Computed values

r2SCAN run on HfZrO4 in P-1, No. 2, Fe at an interstitial site (Fe_i), ordered phase of the alloy finished: net atomic charge of Fe from Bader analysis, defect charge state +4 = 1.77 e, net atomic charge of Fe from Bader analysis, defect charge state +3 = 1.51 e, net atomic charge of Fe from Bader analysis, defect charge state 0 = 0.66 e, net atomic charge of Fe from Bader analysis, defect charge state -1 = 0.31 e, net atomic charge of Fe from Bader analysis, defect charge state -2 = 0.00 e
HSE06 run on Fe_i (intralayer) in free-standing monolayer 2H-MoSe2 (remark: the same atoms are lower as another defect; such sites, shapes and spins missed their lab check) finished: net Bader charge of Fe in the 0 charge state = 0.41 e, minimum Fe–Mo distance for defect charge -1 = 2.20 angstrom, net Bader charge of Fe in the -1 charge state = 0.41 e